{"formula": "wurtzite ZnO alloyed with Mg at 50% of the cation sites", "case": "(0001) film, biaxial strain ε = -2%, one quasi-random cation arrangement in a Zn₂₄Mg₂₄O₄₈ cell", "xc": "GGA-PBEsol", "remark": "not checked against measurements", "open-circuit longitudinal sound velocity along the c axis [km s⁻¹]": 7.40}
{"formula": "wurtzite-type AlN containing Ge at 18.8% of cation sites and charge-balancing cation vacancies at 6.25% of cation sites", "case": "relaxed lattice parameters and positions (zero stress), one Al₃₆Ge₉N₄₈ SQS, no configurational averaging", "xc": "GGA-PBEsol", "open-circuit longitudinal sound velocity along the c axis [km s⁻¹]": 9.45}
{"formula": "wurtzite AlN with 16.7% Ca and 16.7% Si on the cation sublattice", "case": "(0001) film, biaxial strain ε = -1%, one quasi-random cation arrangement in an Al₃₂Ca₈Si₈N₄₈ cell", "xc": "DFT-LDA", "remark": "not checked against measurements", "open-circuit longitudinal sound velocity along the c axis [km s⁻¹]": 9.83}
{"formula": "wurtzite AlN doped with Zn on 18.8% of cation sites and charge-compensated by vacancies on 6.25% of the N sites", "case": "relaxed lattice parameters and positions (zero stress), one Al₃₉Zn₉N₄₅ SQS, no configurational averaging", "xc": "DFT-LDA", "open-circuit longitudinal sound velocity along the c axis [km s⁻¹]": 9.33}
{"formula": "wurtzite AlN with 16.7% Mg and 16.7% Hf on the cation sublattice", "case": "(0001) film, biaxial strain ε = -3%, one quasi-random cation arrangement in an Al₃₂Mg₈Hf₈N₄₈ cell", "xc": "r2SCAN+rVV10", "remark": "not checked against measurements", "open-circuit longitudinal sound velocity along the c axis [km s⁻¹]": 8.23}
{"formula": "wurtzite AlN with 8.33% Ga and 8.33% Gd on the cation sublattice", "case": "relaxed lattice parameters and positions (zero stress), one Al₄₀Ga₄Gd₄N₄₈ SQS, no configurational averaging", "xc": "r²SCAN", "open-circuit longitudinal sound velocity along the c axis [km s⁻¹]": 9.31}
{"formula": "wurtzite AlN alloyed with Sc at 25% of the cation sites", "case": "(0001) film, biaxial strain ε = -3%, one quasi-random cation arrangement in an Al₃₆Sc₁₂N₄₈ cell", "xc": "DFT-LDA", "remark": "not checked against measurements", "open-circuit longitudinal sound velocity along the c axis [km s⁻¹]": 9.80}
{"formula": "Sc-doped wurtzite AlN with Sc on 41.7% of cation sites, filling adjacent (0001) planes one after another", "case": "Al₂₈Sc₂₀N₄₈ supercell, cell shape and volume relaxed to zero stress", "xc": "DFT-LDA", "open-circuit longitudinal sound velocity along the c axis [km s⁻¹]": 8.64}
{"formula": "wurtzite Al₀.₆₇Sc₀.₃₃N alloyed with Ga at 16.7% of the cation sites", "case": "(0001) film, biaxial strain ε = 0%, one quasi-random cation arrangement in an Al₂₄Sc₁₆Ga₈N₄₈ cell", "xc": "GGA-PBEsol", "remark": "not checked against measurements", "open-circuit longitudinal sound velocity along the c axis [km s⁻¹]": 7.98}
{"formula": "wurtzite Al₀.₇₅Sc₀.₂₅N alloyed with La at 8.33% of the cation sites", "case": "(0001) film, biaxial strain ε = -2%, one quasi-random cation arrangement in an Al₃₂Sc₁₂La₄N₄₈ cell", "xc": "r2SCAN+rVV10", "remark": "not checked against measurements", "open-circuit longitudinal sound velocity along the c axis [km s⁻¹]": 8.65}
{"formula": "wurtzite AlN alloyed with Lu at 8.33% of the cation sites", "case": "(0001) film, biaxial strain ε = -1%, one quasi-random cation arrangement in an Al₄₄Lu₄N₄₈ cell", "xc": "r²SCAN", "remark": "not checked against measurements", "open-circuit longitudinal sound velocity along the c axis [km s⁻¹]": 9.57}
{"formula": "wurtzite GaN alloyed with Gd at 33.3% of the cation sites", "case": "(0001) film, biaxial strain ε = -3%, one quasi-random cation arrangement in a Ga₃₂Gd₁₆N₄₈ cell", "xc": "DFT-LDA", "remark": "not checked against measurements", "open-circuit longitudinal sound velocity along the c axis [km s⁻¹]": 6.15}
{"formula": "wurtzite AlN alloyed with Gd at 8.33% of the cation sites", "case": "(0001) film, biaxial strain ε = +3%, one quasi-random cation arrangement in an Al₄₄Gd₄N₄₈ cell", "xc": "GGA-PBEsol", "remark": "not checked against measurements", "open-circuit longitudinal sound velocity along the c axis [km s⁻¹]": 8.78}
{"formula": "wurtzite AlN alloyed with Sc at 8.33% of the cation sites", "case": "(0001) film, biaxial strain ε = -1%, one quasi-random cation arrangement in an Al₄₄Sc₄N₄₈ cell", "xc": "r2SCAN+rVV10", "remark": "not checked against measurements", "open-circuit longitudinal sound velocity along the c axis [km s⁻¹]": 10.72}
{"formula": "wurtzite GaN with 8.33% Zn and 8.33% Hf on the cation sublattice", "case": "(0001) film, biaxial strain ε = 0%, one quasi-random cation arrangement in a Ga₄₀Zn₄Hf₄N₄₈ cell", "xc": "GGA-PBEsol", "remark": "not checked against measurements", "open-circuit longitudinal sound velocity along the c axis [km s⁻¹]": 7.08}
{"formula": "wurtzite-type AlN containing Hf at 6.25% of cation sites and charge-balancing cation vacancies at 2.08% of cation sites", "case": "(0001) film, biaxial strain ε = -1%, one quasi-random cation arrangement in an Al₄₄Hf₃N₄₈ cell", "xc": "DFT-LDA", "remark": "not checked against measurements", "open-circuit longitudinal sound velocity along the c axis [km s⁻¹]": 9.61}